DFT results

TiNb₂Ga₂, (100) film, slab thickness of about 14 Å, indexed in the ordered cell, Ga atoms nearest the surface replaced with Al
functional: HSE06 hybrid DFT
net magnetic moment μ: 0.2 μB per atom

NbCrSi(101̄0) surface [P6̄2m], slab thickness = 5.7 Å
functional: HSEsol
net magnetic moment μ: 0.5 μB per atom

ZrNbMn₄(101̄0) surface [P3̄m1], slab thickness = 8.3 Å
functional: DFT (PBEsol)
remark: doubtful
net magnetic moment μ: 0.2 μB per atom

TaV₃Te₈ [R3̄m], sheet, thickness 1 layer
functional: rev-vdW-DF2
net magnetic moment μ: 0.3 μB per atom

FePd₈Cu₂ [C2/m]
functional: N12
net magnetic moment μ: 0.4 μB per atom

ScHfCoZn [P4mm]
functional: r2SCAN meta-GGA
net magnetic moment μ: 0.2 μB per atom

CrTiZrN₃ [I4mm]
functional: r2SCAN meta-GGA
net magnetic moment μ: 0.4 μB per atom

TmPt₃ [Pm3̄m]
functional: r2SCAN meta-GGA
net magnetic moment μ: 0.5 μB per atom

double perovskite Sr₂CuOsO₆
functional: HISS
net magnetic moment μ: 0.3 μB per atom

NaNiO₂(010) surface [Pmmn], slab thickness = 6.8 Å
functional: optB88-vdW
net magnetic moment μ: 0.1 μB per atom

TiMn₂S₆ [C2/m], sheet, thickness 1 layer
functional: r2SCAN+rVV10
net magnetic moment μ: 0.7 μB per atom

CoGaGe, (110) film, about 10 Å thick (on the ordered crystal's own axes), with Mn for the outermost Co
functional: r2SCAN meta-GGA
net magnetic moment μ: 0.5 μB per atom